Computed values

Formula, Symmetry, Theory, Result
HfMoSi, Pnma, DFT-r2SCAN, absorptive part of the interband relative permittivity at 3 eV 17; absorptive part of the interband relative permittivity at 5 eV 10
Hf1 Pd2 Sn1, "Pmmn, orthorhombic", DFT-r2SCAN, absorptive part of the interband relative permittivity at 0.5 eV 41; absorptive part of the interband relative permittivity at 0.75 eV 26; absorptive part of the interband relative permittivity at 1 eV 21; absorptive part of the interband relative permittivity at 1.25 eV 24; absorptive part of the interband relative permittivity at 1.5 eV 26; absorptive part of the interband relative permittivity at 2 eV 20
Mg2Ni3Al, P63/mmc, DFT-r2SCAN, absorptive part of the interband relative permittivity at 3 eV 10; absorptive part of the interband relative permittivity at 5 eV 6.3
Ag1 Pt2 Zn1, "R-3m, rhombohedral", DFT-r2SCAN, absorptive part of the interband relative permittivity at 3 eV 10; absorptive part of the interband relative permittivity at 5 eV 6.6
Bi1 La3 N1, "Pm-3m, cubic", r2SCAN+rVV10, absorptive part of the interband relative permittivity at 0.5 eV 21; absorptive part of the interband relative permittivity at 0.75 eV 36; absorptive part of the interband relative permittivity at 1 eV 17; absorptive part of the interband relative permittivity at 1.25 eV 12; absorptive part of the interband relative permittivity at 1.5 eV 11; absorptive part of the interband relative permittivity at 2 eV 7.7
Ca2PtIn6, P-3m1, DFT-r2SCAN, absorptive part of the interband relative permittivity at 3 eV 13; absorptive part of the interband relative permittivity at 5 eV 4.9
Pt5 Sc6 Sn1, "P2/m, monoclinic", DFT-r2SCAN, absorptive part of the interband relative permittivity at 0.5 eV 99; absorptive part of the interband relative permittivity at 0.75 eV 51; absorptive part of the interband relative permittivity at 1 eV 29; absorptive part of the interband relative permittivity at 1.25 eV 17; absorptive part of the interband relative permittivity at 1.5 eV 12; absorptive part of the interband relative permittivity at 2 eV 8.4
Zr2Pt2Zn3, C2/m, DFT-r2SCAN, absorptive part of the interband relative permittivity at 0.5 eV 42; absorptive part of the interband relative permittivity at 0.75 eV 30; absorptive part of the interband relative permittivity at 1 eV 27; absorptive part of the interband relative permittivity at 1.25 eV 26; absorptive part of the interband relative permittivity at 1.5 eV 27; absorptive part of the interband relative permittivity at 2 eV 18
Ga1 La1 Pt2 Si1, "P4/nmm, tetragonal", DFT-r2SCAN, absorptive part of the interband relative permittivity at 3 eV 8.9; absorptive part of the interband relative permittivity at 5 eV 8.5
B1 Bi2 Pt6, "C2/m, monoclinic", DFT-r2SCAN, absorptive part of the interband relative permittivity at 0.5 eV 81; absorptive part of the interband relative permittivity at 0.75 eV 50; absorptive part of the interband relative permittivity at 1 eV 38; absorptive part of the interband relative permittivity at 1.25 eV 35; absorptive part of the interband relative permittivity at 1.5 eV 37; absorptive part of the interband relative permittivity at 2 eV 30
Co6 Ir1 Pt1, "P-6m2, hexagonal", DFT-r2SCAN, absorptive part of the interband relative permittivity at 3 eV 16; absorptive part of the interband relative permittivity at 5 eV 6.5
ZrIr2, Fd-3m, DFT-r2SCAN, absorptive part of the interband relative permittivity at 3 eV 16; absorptive part of the interband relative permittivity at 5 eV 9.8